compound & space group & system & method & remark & result \\
\hline
Y2ScInN4 & Cmme & - & LDA & - & direction-averaged hole mass m$_{h}$ (harmonic mean) 0.349 m₀ \\
Zr$_{2}$BiCsO$_{6}$ & P4/mmm, #123 & - & PBEsol & doubtful & direction-averaged hole mass m$_{h}$ (harmonic mean) 1.905 m₀ \\
Zn$_{4}$CdO$_{5}$ & Cm, #8 & ε$_{biax}$ = -1.6% in the (001) plane & PBEsol & doubtful: the gap is so narrow that the bands may be inverted & direction-averaged hole mass m$_{h}$ (harmonic mean) 0.164 m₀ \\
Sn$_{2}$CdMgO$_{6}$ & R3, #146 & +1.5% strain applied along the [0001] axis & PBEsol & - & direction-averaged hole mass m$_{h}$ (harmonic mean) 2.160 m₀; E(ε) − E(0) 1.137 meV atom⁻¹; uniaxial stress (+ tensile, − compressive) 2.267 GPa \\
rhombohedral ScBi$_{2}$AlO$_{6}$ & R3 & with the lattice vectors of ScBi$_{2}$FeO$_{6}$ & PBE & - & direction-averaged hole mass m$_{h}$ (harmonic mean) 2.529 m₀ \\
Cr$_{2}$LiK$_{3}$O$_{8}$ & P$\bar{3}$m1, #164 & - & PBE & doubtful & direction-averaged hole mass m$_{h}$ (harmonic mean) 3.702 m₀ \\
Y$_{2}$GeTiO$_{6}$ & R32, #155 & - & PBEsol & - & direction-averaged hole mass m$_{h}$ (harmonic mean) 2.409 m₀ \\
Ge3 S1 Se1 Te1 & P3m1 & - & LDA & doubtful: the gap is so narrow that the bands may be inverted & direction-averaged hole mass m$_{h}$ (harmonic mean) 0.137 m₀ \\
CdZn3S4 & P3m1 & - & PBEsol & - & direction-averaged hole mass m$_{h}$ (harmonic mean) 0.542 m₀ \\
Si$_{3}$GeO$_{8}$ & P2, #3 & - & revPBE & - & direction-averaged hole mass m$_{h}$ (harmonic mean) 1.055 m₀ \\
Zn$_{4}$MgS$_{4}$Se & R3m, #160 & ε$_{biax}$ = +1.2% in the (0001) plane & PBEsol & - & direction-averaged hole mass m$_{h}$ (harmonic mean) 0.416 m₀; E(ε) − E(0) 2.282 meV atom⁻¹; average in-plane normal stress (+ tensile, − compressive) 1.604 GPa \\
Y$_{2}$MgTe$_{4}$ & P$\bar{6}$m2, #187 & - & LDA & - & direction-averaged hole mass m$_{h}$ (harmonic mean) 0.680 m₀ \\
Ta2Mo2O11 & R-3m & +2.25% uniaxial strain along [11-20], other dimensions held & PBE+D3(BJ) & doubtful & direction-averaged hole mass m$_{h}$ (harmonic mean) 2.422 m₀ \\
BiNaSSe & I4$_{1}$md, #109 & ε$_{biax}$ = -1% in the (110) plane & PBE & - & direction-averaged hole mass m$_{h}$ (harmonic mean) 0.148 m₀; E(ε) − E(0) 1.182 meV atom⁻¹; average in-plane normal stress (+ tensile, − compressive) -0.667 GPa \\
HfZnO$_{3}$ & R3c, #161 & - & LDA+U & doubtful & direction-averaged hole mass m$_{h}$ (harmonic mean) 1.714 m₀ \\
In$_{2}$Au$_{2}$SSe$_{3}$ & C2, #5 & - & PW91 & doubtful & direction-averaged hole mass m$_{h}$ (harmonic mean) 0.414 m₀ \\
CuNaO & I4/mmm, #139 & ε$_{biax}$ = -4.5% in the (100) plane & PBEsol+U & doubtful & direction-averaged hole mass m$_{h}$ (harmonic mean) 1.249 m₀ \\
SnCdHgSe$_{2}$S$_{2}$ & C2, #5 & - & GLLB-SC & - & direction-averaged hole mass m$_{h}$ (harmonic mean) 0.372 m₀ \\
HfSiO4 & F-43m & - & SCAN & doubtful & direction-averaged hole mass m$_{h}$ (harmonic mean) 1.971 m₀ \\
Na2Hf3Cl8 & R3m & +1.5% biaxial strain in the (11-20) plane & r2SCAN & doubtful & direction-averaged hole mass m$_{h}$ (harmonic mean) 2.010 m₀ \\
SnGe$_{3}$O$_{8}$ & C2/m, #12 & -0.5% strain applied along the [001] axis & RPBE & - & direction-averaged hole mass m$_{h}$ (harmonic mean) 1.360 m₀ \\
HfLaNO$_{2}$ & Pmma, #51 & constrained to the LaTiNO$_{2}$ lattice & RPBE & - & direction-averaged hole mass m$_{h}$ (harmonic mean) 0.543 m₀ \\
GeSn$_{5}$N$_{8}$ & F$\bar{4}$3m, #216 & - & PBEsol & doubtful & direction-averaged hole mass m$_{h}$ (harmonic mean) 0.736 m₀ \\
Ba$_{6}$SiGeO$_{10}$ & I$\bar{4}$2m, #121 & ε$_{biax}$ = +0.5% in the (110) plane & PBEsol & doubtful & direction-averaged hole mass m$_{h}$ (harmonic mean) 1.136 m₀ \\